Computed values

| Formula | Symmetry | Functional | Volume per atom [Å3/atom] |
|---|---|---|---|
| TiVCo2Si2 | P21/m | PET-OMat-S (machine-learned potential) | 13 |